Calculated properties

[RPBE//rev-vdW-DF2] the reaction Co(iPr-dad)2(g) + 2/3 Si3H8(g) → CoSi2(s) + 4 CH3CCH(g) + 4 HCN(g) + 26/3 H2(g), iPr-dad: 1,4-diisopropyl-1,4-diazabutadiene (remark: this method missed its lab check, putting depositions too far uphill): ΔE_rxn (electronic) = 11.66 eV, Gibbs reaction energy at 200 °C, all gases at 1 bar each = -0.82 eV, Gibbs reaction energy at 300 °C, all gases at 1 bar each = -2.98 eV, Gibbs reaction energy at 400 °C, all gases at 1 bar each = -5.16 eV